Simulation summary

Ca4 Ir1 O6 (#167), Nb_{Ir} center, on 1 of 4 sublattice sites; mBEEF (remark: doubtful: it includes the strain energy of another functional's geometry); ΔE_sub: -7.02 eV
Ba1 Sb2 Sn1 Zn1 (#9), Se_{Sb} center (8-fold site), on 1 of 12 sublattice sites; r2SCAN; ΔE_sub: -0.58 eV
OsHCl6 (C2/m), Ir substituting for Os, 1 in 4; MACE-MPA-0 (machine-learned potential) (remark: doubtful: it includes the strain energy of another functional's geometry); ΔE_sub: 0.39 eV
Mo3 Nb1 Se7 Te1 (#1), Sc_{Mo} center (next to 5 Se and 1 Te), on 1 of 6 sublattice sites; r²SCAN+D3(BJ)-ATM (remark: doubtful: it includes the strain energy of another functional's geometry); ΔE_sub: -0.38 eV
SiTe (P-3m1), I substituting for Te (site 3 of 3), 1 in 24; r²SCAN+rVV10; ΔE_sub: 0.36 eV
O5 Ta2 (#65), Sc_{Ta} center, on 1 of 12 sublattice sites; HSE06 (remark: doubtful: it includes the strain energy of another functional's geometry); ΔE_sub: 4.30 eV
MgFe2O4 (P2/m), Ti substituting for Fe, 1 in 8; PBEsol; ΔE_sub: -4.43 eV
Ge2 Si3 Sn2 (#8), Ga_{Si} center (site 4 of 6), on 1 of 18 sublattice sites; PBEsol (remark: doubtful: it relaxed to a cell whose proportions differ from the given one's by over 8%); ΔE_sub: -0.07 eV